DFT results

According to r²SCAN+rVV10, the etch step (*CH2)SiF2(CH3) + HF(g) + NH3(g) → *CH3 + NH3(g) + SiF3(CH3)(g) (HF breaking the last Si-C back bond, with NH3 as the proton's relay) on α-cristobalite SiO2(101) with 4.9 single silanols per nm² (1.63 nm² cell) has a position of the slab's highest filled level prior to reaction, with the vacuum level set to zero of -8.05 eV, an E_LUMO (slab, before reaction, vs. vacuum) of -1.51 eV, a highest occupied orbital energy ε_HOMO of the slab relative to E_vac (post-step, any volatile product removed) of -7.99 eV and a vacuum-aligned lowest unoccupied level of the product slab, free of gaseous products of -1.36 eV.
According to r²SCAN+rVV10, the etch step (*Si)3Si(CH3) + H2O(g) + H2O(g) → (*Si)3Si(OH) + CH4(g) + H2O(g) (H2O replacing CH3, with a second H2O as the proton's relay) on CH3-functionalized silicon (111) with a single Si-CH3 bond at each outermost atom (1.15 nm² cell) (remark: its k-points omit Γ, so the gap may be too wide) has a position of the slab's highest filled level prior to reaction, with the vacuum level set to zero of -4.10 eV, an E_LUMO (slab, before reaction, vs. vacuum) of -2.71 eV and a highest occupied orbital energy ε_HOMO of the slab relative to E_vac (post-step, any volatile product removed) of -4.15 eV.